{"compound": "Zr2Se3Te", "space_group": "Cm, no. 8", "system": "two-dimensional crystal, 1 monolayer", "method": "HSE06+D3", "computed energy band gap [eV]": 0.53}
{"compound": "AgMnBr3", "space_group": "C2/m, no. 12", "system": "neutral vacant bromine site (site 2 of 2), 30-site supercell, all Δμ = 0 relative to the elemental phases", "method": "DFT (LDA)", "remark": "doubtful: it includes the strain energy of another functional's geometry", "formation enthalpy [eV]": 3.45}
{"compound": "TiMo4", "space_group": "R-3m, no. 166", "system": "silver substituting for titanium, 1 of 7 replaced", "method": "DFT-PBEsol", "ΔE_sub [eV]": 2.59}
{"compound": "gallium(III) arsenide", "space_group": "P4_2/mnm, no. 136", "system": "(100) surface plane, 17.3 Å thick film", "method": "Tersoff (force field)", "E_surf [J m-2]": 0.65, "observed": "GaAs (zinc-blende, F-43m): surface energy = 0.86 J/m² ((110) face)"}
{"compound": "W6Mo", "space_group": "I4/mmm", "system": "(101) surface, 9.4 Å film", "method": "DFT-r2SCAN", "N(E) within ~0.2 eV of EF [states/eV per atom]": 0.728}
{"compound": "Mn2AlSi", "system": "(100) slab, thickness t ≈ 8 Å (ordered-cell indices), In substitution at the outermost Al sites", "method": "DFT-PBEsol", "N(E) within ~0.2 eV of EF [states/eV per atom]": 0.680, "spin polarisation of the electronic states near the Fermi level [%]": -5.87, "highest spin magnetic moment among all atomic sites [μB]": 2.734}
{"compound": "L10 TaIr", "system": "neutral tantalum antisite on the iridium site, 32-site supercell", "method": "DFT-r2SCAN", "N(E) within ~0.4 eV of EF [states/eV per atom]": 0.637}
{"compound": "InSnSb", "space_group": "P6_3mc, no. 186", "method": "DFT-r2SCAN", "N(E) within ~0.2 eV of EF [states/eV per atom]": 0.381}
{"compound": "Cu2P", "space_group": "P4/nmm, no. 129", "method": "vdW-DF-C09", "N(E) within ~0.2 eV of EF [states/eV per atom]": 0.312}
{"compound": "Hf4C2SbTe", "space_group": "P-6m2, no. 187", "system": "boron substituting for carbon, 1 of 8 replaced", "method": "DFT-PBEsol", "N(E) within ~0.4 eV of EF [states/eV per atom]": 0.339}
{"compound": "Ta4IrCo", "space_group": "P4/mcc", "system": "neutral Co vacancy, 24-atom cell", "method": "DFT-PBEsol", "N(E) within ~0.4 eV of EF [states/eV per atom]": 0.923}
{"compound": "Ti3Mo4RuN8", "space_group": "Cm", "system": "neutral N vacancy (site 6 of 8), 32-atom cell, from the pure elements", "method": "DFT-PBEsol", "formation enthalpy [eV]": 1.12}
{"compound": "platinum(IV) sulfide", "space_group": "Fd-3m, no. 227", "system": "(001) surface plane, 10.0 Å thick film", "method": "TPSS", "valence band maximum below the vacuum level [eV]": 5.67}
{"compound": "Cd2ZnSeTe2", "space_group": "P3m1, no. 156", "system": "antimony substituting for tellurium (site 3 of 4), 1 of 16 replaced", "method": "DFT-r2SCAN", "ΔE_sub [eV]": 1.52}
{"compound": "RhAu2Bi4", "space_group": "C2/m, no. 12", "system": "neutral gold antisite on the rhodium site, 28-site supercell, all Δμ = 0 relative to the elemental phases", "method": "DFT-HSE06", "remark": "doubtful: it includes the strain energy of another functional's geometry", "formation enthalpy [eV]": 0.86}
{"compound": "Mg5Zn4", "space_group": "I4/mmm, no. 139", "system": "(100) surface plane, 13.1 Å thick film", "method": "PET-MAD-S 1.6 (machine-learned potential)", "E_surf [J m-2]": 0.80}
{"compound": "Ti2CrMnO8", "space_group": "Cm, no. 8", "method": "DFT-HSE06", "remark": "doubtful", "computed energy band gap [eV]": 1.49}
{"compound": "CrIr5", "space_group": "Amm2", "system": "neutral Cr vacancy, 36-atom cell", "method": "DFT-PBEsol", "N(E) within ~0.4 eV of EF [states/eV per atom]": 0.922}
{"compound": "barium indate", "space_group": "C2/c, no. 15", "system": "neutral vacant indium site, 36-site supercell, all Δμ = 0 relative to the elemental phases", "method": "DFT-HSE06", "remark": "doubtful: it includes the strain energy of another functional's geometry", "formation enthalpy [eV]": 6.93}
{"compound": "Zn5S4Te", "space_group": "I-4, no. 82", "method": "DFT-PBEsol", "reciprocal of the direction-averaged inverse hole effective mass [m0]": 0.347, "polycrystalline shear modulus in the Voigt-Reuss-Hill approximation [GPa]": 32.03, "Young's modulus (Voigt–Reuss–Hill average) [GPa]": 83.58, "C11 [GPa]": 106.8, "C12 [GPa]": 49.16}
{"compound": "M-type LuTaO4", "space_group": "C2/c", "system": "Cd substituting for Lu, 1 in 4", "method": "DFT-PBEsol", "net spin magnetic moment per cell [μB]": 0.925, "highest spin magnetic moment among all atomic sites [μB]": 0.090}
{"compound": "Ba2Al", "space_group": "P-62m, no. 189", "method": "DFT (LDA)", "N(E) within ~0.2 eV of EF [states/eV per atom]": 1.242}
{"compound": "Cs2TiClBr5", "space_group": "I4mm, no. 107", "method": "r²SCAN+SOC", "remark": "doubtful", "average electron effective mass [m0]": 2.55}
{"compound": "NpPd3", "space_group": "P6_3/mmc, no. 194", "system": "(0001) surface plane, 16.5 Å thick film", "method": "DFT (LDA)", "N(E) within ~0.2 eV of EF [states/eV per atom]": 3.019, "spin polarisation of the electronic states near the Fermi level [%]": 92.33, "highest spin magnetic moment among all atomic sites [μB]": 3.414}